Relaxed structures from a DFT study of Be on Si's site at the Frank partial of interstitial type in Si (Fd-3m)

They can include metastable forms and reference structures, such as a clean host or a free molecule. Learned potentials proposed many of the starting structures, and made any amorphous part.

The defect in the dipole's cell (BeSi623), relaxed in r2SCAN:
624
Lattice="20.0514 -20.3168 -0.0005 20.2121 20.3168 -0.0013 0 0 15.3992" pbc="T T T"
Si 25.354 -12.394 0.017
Si 18.652 -9.757 0.018
Si 14.119 -9.161 0.006
Si 20.903 -9.006 0.036
Si 14.139 -6.769 0.042
Si 25.568 6.793 0.034
Si 18.798 9.019 0.035
Si 25.582 9.185 -0.001
Si 21.046 9.771 0.014
Si 14.334 12.394 0.02
Si 25.373 -10.05 0.052
Si 27.657 -9.523 0.092
Si 27.656 -7.14 0.104
Si 20.938 -6.653 0.071
Si 29.914 -6.554 0.106
Si 23.221 -5.962 0.087
Si 16.375 -5.897 0.065
Si 29.958 -4.155 0.136
Si 23.281 -3.584 0.118
Si 16.392 -3.517 0.113
Si 25.584 -2.884 0.137
Si 11.802 -2.811 0.119
Si 18.674 -2.737 0.119
Si 21.051 2.751 0.115
Si 27.939 2.868 0.112
Si 23.33 3.532 0.102
Si 16.456 3.601 0.132
Si 23.335 5.914 0.056
Si 16.497 5.977 0.093
Si 9.775 6.558 0.127
Si 18.776 6.668 0.072
Si 12.039 7.139 0.113
Si 12.037 9.521 0.094
Si 14.321 10.051 0.054
Si 25.69 -0.469 0.203
Si 18.731 -0.366 0.181
Si 21.014 0.378 0.174
Si 14.167 2.893 0.162
Si 9.754 4.162 0.174
Si 14.179 0.472 0.275
Si 11.914 -0.295 0.427
Si 28.031 0.367 0.353
Si 31.443 1.39 1.419
Si 8.289 -1.335 1.476
Si 6.001 -1.134 1.603
Si 33.714 -1.127 1.689
Si 5.939 1.127 1.658
Si 33.701 1.14 1.682
Si 3.828 1.955 1.745
Si 37.775 1.976 1.738
Si 22.069 18.351 1.739
Si 19.716 -19.147 1.756
Si 17.547 -15.998 1.845
Si 6.383 -4.762 1.842
Si 8.502 -3.63 1.841
Si 35.825 -1.952 1.765
Si 22.124 16.01 1.838
Si 19.918 19.158 1.761
Si 24.11 -16.062 1.874
Si 19.744 -15.206 1.861
Si 26.439 -13.253 1.942
Si 13.088 -13.194 1.877
Si 19.749 -12.873 1.901
Si 15.269 -12.223 1.894
Si 21.985 -12.145 1.92
Si 15.279 -9.867 1.928
Si 10.811 -9.568 1.894
Si 17.508 -9.012 1.946
Si 10.858 -7.189 1.889
Si 33.339 -4.752 1.915
Si 35.629 -4.253 1.881
Si 31.22 3.661 1.856
Si 6.356 4.738 1.899
Si 33.314 4.802 1.855
Si 28.843 7.223 1.887
Si 22.196 9.032 1.941
Si 28.888 9.601 1.891
Si 24.424 9.892 1.921
Si 17.703 12.153 1.919
Si 24.43 12.25 1.887
Si 19.936 12.883 1.898
Si 26.613 13.229 1.866
Si 19.931 15.215 1.858
Si 28.74 -10.442 2.022
Si 22.013 -9.808 1.958
Si 24.289 -9.181 1.979
Si 31 -7.49 2.022
Si 24.318 -6.816 2.011
Si 17.53 -6.651 1.984
Si 26.599 -6.2 2.033
Si 12.982 -6.029 1.971
Si 19.795 -5.876 1.999
Si 12.972 -3.593 2.034
Si 19.836 -3.512 2.035
Si 22.132 -2.783 2.045
Si 15.235 -2.736 2.045
Si 24.496 2.753 2.027
Si 19.893 3.528 2.035
Si 26.745 3.623 2.022
Si 19.92 5.892 1.998
Si 26.726 6.058 1.963
Si 13.107 6.204 2.041
Si 22.182 6.67 1.978
Si 15.388 6.823 2.015
Si 8.691 7.495 2.036
Si 15.409 9.186 1.981
Si 17.684 9.817 1.957
Si 10.953 10.446 2.019
Si 13.255 13.245 1.951
Si 26.655 -3.791 2.062
Si 28.932 -3.142 2.1
Si 22.199 -0.407 2.08
Si 17.584 0.421 2.112
Si 24.497 0.353 2.107
Si 17.604 2.797 2.058
Si 10.789 3.154 2.134
Si 13.07 3.797 2.077
Si 15.314 -0.341 2.17
Si 28.892 -0.699 2.406
Si 10.87 0.716 2.429
Si 8.813 -0.065 3.34
Si 30.922 0.113 3.304
Si 5.02 -1.923 3.55
Si 32.554 -1.578 3.633
Si 7.133 1.596 3.583
Si 34.676 1.946 3.606
Si 20.735 -18.344 3.688
Si 2.863 -1.158 3.656
Si 36.829 -1.145 3.686
Si 2.823 1.156 3.669
Si 36.819 1.169 3.679
Si 18.916 18.353 3.696
Si 20.82 -16.002 3.782
Si 23.039 -15.265 3.801
Si 16.467 -15.224 3.78
Si 23.074 -12.951 3.842
Si 16.433 -12.902 3.816
Si 18.644 -12.096 3.831
Si 11.958 -10.226 3.821
Si 9.709 -6.535 3.805
Si 5.177 -4.212 3.758
Si 9.726 -4.145 3.79
Si 32.256 -3.868 3.824
Si 7.438 3.88 3.822
Si 29.975 4.178 3.785
Si 34.514 4.237 3.77
Si 29.99 6.566 3.802
Si 32.125 7.728 3.802
Si 25.581 9.187 3.849
Si 27.741 10.257 3.816
Si 21.049 12.112 3.826
Si 27.784 12.621 3.796
Si 23.261 12.923 3.808
Si 16.615 12.954 3.845
Si 23.222 15.245 3.768
Si 16.646 15.267 3.807
Si 18.859 16.01 3.783
Si 25.354 -12.394 3.868
Si 25.373 -10.05 3.902
Si 18.653 -9.756 3.869
Si 27.658 -9.522 3.943
Si 14.12 -9.161 3.856
Si 20.901 -9.008 3.886
Si 14.14 -6.769 3.892
Si 20.931 -6.656 3.922
Si 23.21 -5.969 3.938
Si 16.377 -5.896 3.913
Si 23.328 3.529 3.946
Si 23.335 5.912 3.904
Si 16.497 5.976 3.942
Si 18.776 6.667 3.92
Si 25.566 6.794 3.883
Si 18.799 9.019 3.884
Si 12.036 9.523 3.942
Si 21.046 9.771 3.863
Si 14.323 10.047 3.907
Si 14.337 12.388 3.874
Si 27.659 -7.14 3.955
Si 29.922 -6.556 3.963
Si 29.945 -4.158 4.001
Si 23.262 -3.592 3.972
Si 16.394 -3.516 3.96
Si 25.55 -2.884 3.992
Si 11.802 -2.812 3.969
Si 18.677 -2.737 3.964
Si 18.742 -0.365 4.018
Si 21.03 0.377 4.004
Si 21.051 2.75 3.961
Si 27.91 2.835 3.955
Si 14.168 2.892 4.01
Si 16.456 3.601 3.98
Si 9.752 4.161 4.024
Si 9.774 6.558 3.977
Si 12.038 7.14 3.962
Si 25.553 -0.46 4.096
Si 14.179 0.471 4.122
Si 27.808 0.315 4.232
Si 11.915 -0.296 4.275
Si 8.283 -1.336 5.327
Si 31.403 1.363 5.31
Si 5.993 -1.134 5.457
Si 5.927 1.127 5.515
Si 33.684 1.154 5.499
Si 19.742 -19.147 5.623
Si 35.844 -1.947 5.619
Si 33.74 -1.108 5.566
Si 3.811 1.953 5.605
Si 37.813 1.981 5.613
Si 22.074 18.35 5.594
Si 19.926 19.158 5.619
Si 24.106 -16.065 5.725
Si 17.557 -15.994 5.701
Si 19.75 -15.204 5.715
Si 13.082 -13.202 5.723
Si 15.265 -12.228 5.744
Si 10.811 -9.569 5.744
Si 10.859 -7.19 5.739
Si 6.381 -4.761 5.693
Si 33.332 -4.735 5.748
Si 35.626 -4.248 5.727
Si 8.501 -3.63 5.692
Si 31.194 3.656 5.687
Si 6.353 4.737 5.75
Si 33.308 4.79 5.7
Si 28.841 7.221 5.734
Si 28.888 9.599 5.739
Si 24.428 12.252 5.737
Si 19.939 12.883 5.749
Si 26.612 13.23 5.717
Si 19.935 15.214 5.711
Si 22.128 16.009 5.69
Si 26.437 -13.254 5.792
Si 19.752 -12.872 5.753
Si 21.986 -12.145 5.771
Si 15.276 -9.871 5.778
Si 22.011 -9.81 5.808
Si 24.286 -9.183 5.829
Si 17.504 -9.016 5.797
Si 17.524 -6.655 5.835
Si 12.982 -6.03 5.821
Si 19.787 -5.881 5.85
Si 19.919 5.892 5.847
Si 26.722 6.053 5.811
Si 22.181 6.669 5.826
Si 22.195 9.032 5.791
Si 15.411 9.182 5.832
Si 17.686 9.815 5.808
Si 24.421 9.895 5.77
Si 17.706 12.15 5.771
Si 13.253 13.255 5.794
Si 28.739 -10.444 5.872
Si 31.001 -7.495 5.874
Si 24.312 -6.82 5.86
Si 26.592 -6.203 5.882
Si 26.632 -3.796 5.91
Si 12.973 -3.593 5.883
Si 19.824 -3.517 5.887
Si 22.113 -2.787 5.898
Si 15.237 -2.736 5.893
Si 17.603 2.796 5.906
Si 24.476 2.751 5.881
Si 19.891 3.527 5.883
Si 26.734 3.615 5.866
Si 13.071 3.797 5.926
Si 13.108 6.204 5.889
Si 15.389 6.82 5.865
Si 8.69 7.493 5.886
Si 10.954 10.441 5.87
Si 28.908 -3.151 5.957
Si 22.141 -0.41 5.95
Si 15.317 -0.341 6.016
Si 17.59 0.42 5.955
Si 24.405 0.354 5.988
Si 10.79 3.153 5.983
Si 28.825 -0.71 6.232
Si 10.875 0.716 6.277
Si 8.818 -0.065 7.186
Si 30.862 0.081 7.16
Si 5.013 -1.922 7.406
Si 7.14 1.597 7.428
Si 34.646 1.945 7.449
Si 32.527 -1.584 7.475
Si 2.854 -1.158 7.517
Si 36.831 -1.142 7.545
Si 2.811 1.155 7.539
Si 36.795 1.171 7.523
Si 20.718 -18.347 7.571
Si 20.818 -16.004 7.639
Si 16.461 -15.227 7.631
Si 5.176 -4.212 7.61
Si 9.728 -4.146 7.639
Si 29.965 4.172 7.629
Si 34.504 4.236 7.62
Si 29.988 6.563 7.648
Si 27.785 12.62 7.645
Si 23.221 15.245 7.623
Si 18.857 16.011 7.632
Si 18.917 18.355 7.553
Si 23.037 -15.267 7.654
Si 23.072 -12.953 7.694
Si 16.429 -12.906 7.666
Si 25.352 -12.396 7.719
Si 18.641 -12.099 7.681
Si 11.957 -10.23 7.671
Si 18.65 -9.759 7.719
Si 14.119 -9.163 7.706
Si 20.898 -9.011 7.736
Si 14.138 -6.771 7.743
Si 9.709 -6.536 7.654
Si 32.249 -3.877 7.668
Si 7.439 3.881 7.67
Si 25.561 6.796 7.729
Si 32.123 7.722 7.651
Si 18.799 9.018 7.736
Si 25.579 9.188 7.697
Si 21.047 9.77 7.715
Si 27.74 10.256 7.665
Si 21.049 12.112 7.678
Si 14.338 12.393 7.717
Si 23.26 12.923 7.66
Si 16.615 12.956 7.693
Si 16.644 15.27 7.653
Si 25.371 -10.053 7.752
Si 27.656 -9.525 7.793
Si 27.655 -7.143 7.803
Si 20.926 -6.66 7.772
Si 29.918 -6.562 7.813
Si 23.205 -5.973 7.788
Si 16.374 -5.898 7.764
Si 29.937 -4.165 7.848
Si 23.25 -3.596 7.822
Si 16.39 -3.518 7.812
Si 25.534 -2.889 7.842
Si 11.804 -2.812 7.819
Si 18.671 -2.738 7.818
Si 21.04 2.75 7.813
Si 27.896 2.831 7.8
Si 23.315 3.534 7.797
Si 16.458 3.599 7.831
Si 23.33 5.915 7.755
Si 16.498 5.975 7.793
Si 9.775 6.557 7.826
Si 18.777 6.666 7.771
Si 12.04 7.138 7.811
Si 12.038 9.519 7.791
Si 14.323 10.05 7.753
Si 25.522 -0.465 7.941
Si 18.72 -0.366 7.878
Si 20.995 0.378 7.869
Si 14.169 2.892 7.86
Si 9.754 4.161 7.873
Si 14.184 0.471 7.971
Si 11.919 -0.296 8.124
Si 27.775 0.306 8.074
Si 31.372 1.359 9.145
Si 8.291 -1.336 9.174
Si 6.003 -1.134 9.303
Si 33.651 1.151 9.345
Si 33.713 -1.11 9.416
Si 5.944 1.126 9.361
Si 19.681 -19.147 9.494
Si 6.384 -4.762 9.543
Si 8.503 -3.631 9.541
Si 35.822 -1.945 9.469
Si 3.833 1.955 9.451
Si 37.729 1.971 9.497
Si 31.183 3.652 9.532
Si 22.121 16.011 9.542
Si 22.055 18.353 9.454
Si 19.9 19.158 9.488
Si 24.111 -16.062 9.575
Si 17.539 -16.002 9.557
Si 19.738 -15.21 9.567
Si 26.439 -13.253 9.642
Si 13.079 -13.209 9.574
Si 19.744 -12.878 9.605
Si 15.261 -12.232 9.595
Si 21.98 -12.149 9.622
Si 15.274 -9.874 9.629
Si 10.81 -9.571 9.594
Si 17.503 -9.019 9.648
Si 10.858 -7.192 9.589
Si 33.335 -4.742 9.59
Si 35.624 -4.248 9.574
Si 6.356 4.738 9.6
Si 33.3 4.781 9.554
Si 28.84 7.217 9.582
Si 22.196 9.031 9.642
Si 28.887 9.597 9.588
Si 24.423 9.892 9.621
Si 17.702 12.154 9.623
Si 24.43 12.25 9.587
Si 19.935 12.885 9.6
Si 26.613 13.229 9.566
Si 13.254 13.25 9.64
Si 19.929 15.217 9.563
Si 28.74 -10.444 9.721
Si 22.007 -9.814 9.659
Si 24.283 -9.187 9.679
Si 31.003 -7.501 9.721
Si 24.308 -6.824 9.71
Si 17.524 -6.656 9.686
Si 26.587 -6.21 9.731
Si 12.981 -6.031 9.671
Si 19.787 -5.882 9.701
Si 12.972 -3.594 9.734
Si 19.823 -3.518 9.74
Si 15.235 -2.736 9.745
Si 24.467 2.753 9.727
Si 19.891 3.528 9.738
Si 26.719 3.624 9.704
Si 19.92 5.892 9.699
Si 26.717 6.059 9.656
Si 13.108 6.204 9.74
Si 22.181 6.669 9.679
Si 15.389 6.822 9.714
Si 8.692 7.493 9.736
Si 15.41 9.185 9.68
Si 17.684 9.817 9.658
Si 10.956 10.437 9.718
Si 26.624 -3.803 9.756
Si 28.898 -3.163 9.801
Si 22.112 -2.787 9.752
Si 22.132 -0.41 9.802
Si 17.584 0.42 9.816
Si 24.394 0.356 9.837
Si 17.602 2.796 9.76
Si 10.791 3.153 9.833
Si 13.072 3.796 9.776
Si 15.314 -0.341 9.872
Si 28.804 -0.721 10.054
Si 10.877 0.716 10.126
Si 8.822 -0.067 11.036
Si 30.832 0.06 10.98
Si 5.025 -1.925 11.25
Si 32.507 -1.595 11.337
Si 7.146 1.596 11.279
Si 20.738 -18.345 11.398
Si 2.869 -1.158 11.359
Si 36.766 -1.149 11.423
Si 2.826 1.154 11.373
Si 36.678 1.165 11.415
Si 34.48 1.902 11.38
Si 18.869 18.359 11.417
Si 20.821 -16.003 11.485
Si 23.039 -15.264 11.503
Si 16.439 -15.245 11.485
Si 23.074 -12.951 11.543
Si 16.415 -12.919 11.519
Si 18.631 -12.107 11.533
Si 11.957 -10.229 11.52
Si 9.709 -6.536 11.503
Si 5.178 -4.213 11.458
Si 9.728 -4.146 11.489
Si 32.255 -3.89 11.509
Si 7.441 3.881 11.521
Si 29.959 4.172 11.475
Si 34.475 4.207 11.483
Si 29.991 6.564 11.497
Si 32.122 7.722 11.5
Si 25.581 9.185 11.549
Si 27.741 10.255 11.514
Si 21.049 12.112 11.527
Si 27.785 12.62 11.495
Si 23.261 12.922 11.508
Si 16.609 12.959 11.545
Si 23.221 15.244 11.47
Si 16.634 15.275 11.508
Si 18.847 16.014 11.484
Si 25.354 -12.394 11.568
Si 25.373 -10.051 11.602
Si 18.646 -9.764 11.57
Si 27.658 -9.525 11.643
Si 14.118 -9.164 11.556
Si 20.897 -9.013 11.587
Si 14.138 -6.771 11.593
Si 20.928 -6.661 11.623
Si 23.208 -5.971 11.638
Si 16.374 -5.898 11.615
Si 27.885 2.851 11.632
Si 23.334 5.913 11.608
Si 16.497 5.977 11.643
Si 18.776 6.667 11.621
Si 25.566 6.792 11.584
Si 18.799 9.018 11.585
Si 12.037 9.52 11.642
Si 21.046 9.771 11.564
Si 14.322 10.05 11.603
Si 14.333 12.393 11.569
Si 27.659 -7.142 11.651
Si 29.923 -6.572 11.658
Si 29.948 -4.179 11.681
Si 23.258 -3.595 11.674
Si 16.391 -3.517 11.664
Si 25.547 -2.886 11.692
Si 11.803 -2.811 11.669
Si 18.672 -2.738 11.67
Si 18.729 -0.366 11.735
Si 21.011 0.378 11.731
Si 21.048 2.75 11.668
Si 14.168 2.893 11.711
Si 23.326 3.532 11.655
Si 16.456 3.601 11.682
Si 9.755 4.161 11.723
Si 9.775 6.558 11.676
Si 12.04 7.138 11.661
Si 25.521 -0.467 11.782
Si 14.18 0.472 11.825
Si 27.763 0.345 11.882
Si 11.917 -0.295 11.975
Si 8.292 -1.336 13.025
Si 31.044 1.221 13.076
Si 6.003 -1.135 13.152
Si 5.942 1.126 13.209
Si 19.716 -19.15 13.312
Si 35.73 -1.931 13.347
Si 33.412 1.098 13.292
Si 3.83 1.955 13.296
Si 37.776 1.973 13.3
Si 22.071 18.349 13.29
Si 19.922 19.156 13.316
Si 24.111 -16.063 13.424
Si 17.548 -16.001 13.399
Si 19.745 -15.204 13.413
Si 13.058 -13.23 13.427
Si 15.247 -12.244 13.445
Si 10.811 -9.569 13.443
Si 10.857 -7.19 13.438
Si 6.383 -4.763 13.392
Si 35.61 -4.243 13.429
Si 8.503 -3.631 13.391
Si 33.573 -1.155 13.359
Si 31.121 3.582 13.388
Si 6.356 4.738 13.449
Si 33.261 4.748 13.404
Si 28.845 7.221 13.433
Si 28.888 9.599 13.438
Si 24.43 12.25 13.436
Si 19.936 12.884 13.448
Si 26.613 13.228 13.416
Si 19.929 15.215 13.409
Si 22.124 16.008 13.389
Si 26.438 -13.254 13.492
Si 19.751 -12.871 13.451
Si 21.988 -12.14 13.47
Si 15.269 -9.882 13.478
Si 22.018 -9.802 13.508
Si 24.297 -9.171 13.528
Si 17.5 -9.022 13.497
Si 17.524 -6.658 13.535
Si 12.981 -6.029 13.521
Si 33.323 -4.743 13.451
Si 19.92 5.893 13.549
Si 26.727 6.056 13.511
Si 22.182 6.67 13.529
Si 22.196 9.032 13.492
Si 15.409 9.186 13.531
Si 17.684 9.816 13.507
Si 24.423 9.893 13.471
Si 17.703 12.152 13.47
Si 13.248 13.25 13.493
Si 28.739 -10.445 13.571
Si 30.998 -7.501 13.575
Si 24.332 -6.801 13.558
Si 26.621 -6.179 13.578
Si 19.789 -5.881 13.551
Si 26.689 -3.754 13.601
Si 12.972 -3.593 13.584
Si 19.828 -3.516 13.59
Si 28.995 -3.095 13.618
Si 22.121 -2.785 13.603
Si 15.235 -2.736 13.595
Si 17.603 2.797 13.609
Si 24.492 2.751 13.585
Si 19.892 3.529 13.588
Si 26.749 3.618 13.572
Si 13.071 3.797 13.627
Si 13.108 6.205 13.59
Si 15.389 6.823 13.565
Si 8.691 7.492 13.586
Si 10.953 10.438 13.57
Si 22.166 -0.409 13.663
Si 15.313 -0.34 13.722
Si 17.584 0.421 13.665
Si 24.448 0.352 13.706
Si 10.791 3.154 13.683
Si 29.047 -0.576 13.751
Si 10.875 0.717 13.976
Si 8.82 -0.066 14.887
Si 5.022 -1.924 15.099
Be 30.815 0.078 15.107
Si 7.144 1.596 15.128
Si 34.584 1.925 15.133
Si 20.736 -18.344 15.238
Si 2.865 -1.158 15.205
Si 36.812 -1.15 15.234
Si 2.825 1.155 15.219
Si 36.753 1.164 15.201
Si 18.903 18.353 15.24
Si 20.822 -16.002 15.332
Si 16.448 -15.235 15.325
Si 5.178 -4.213 15.307
Si 9.727 -4.146 15.339
Si 32.324 -1.59 15.285
Si 34.489 4.22 15.313
Si 27.785 12.62 15.345
Si 23.222 15.244 15.319
Si 18.851 16.011 15.33
Si 23.04 -15.264 15.351
Si 23.074 -12.95 15.391
Si 16.424 -12.911 15.363
Si 18.638 -12.1 15.379
Si 11.958 -10.224 15.37
Si 9.709 -6.536 15.354
Si 32.273 -3.896 15.393
Si 7.44 3.881 15.37
Si 29.988 4.192 15.358
Si 29.994 6.575 15.351
Si 32.124 7.73 15.355
Si 27.742 10.255 15.365
Si 21.049 12.112 15.376
Si 23.261 12.922 15.358
Si 16.612 12.956 15.391
Si 16.636 15.27 15.352
